r2SCAN run on oxygen-vacancy–nitrogen complex near the interface of an amorphous SiO2 film on amorphous InGaZnO4, 0.3 Å into the a-SiO2 from interface 1 (remark: one site in one model; shallow levels aren't counted; the passivant doesn't stay bonded at the defect; includes a wider rearrangement of the stack; a more oxidized form may be more stable; its depth differs with its charge) finished: energetically favored charge state with the Fermi level at the top of the valence band of amorphous InGaZnO4 = 5 e
HSE06 run on In on Hf's site near the interface of amorphous HfO2 on amorphous InGaZnO4, 2.1 Å into the amorphous HfO2 from interface 1, at a site bonded to 7 O (remark: one site in one model; shallow levels aren't counted) finished: energetically favored charge state with the Fermi level at the top of the valence band of amorphous InGaZnO4 = 1 e, stable charge state at the CBM of amorphous InGaZnO4 = -1 e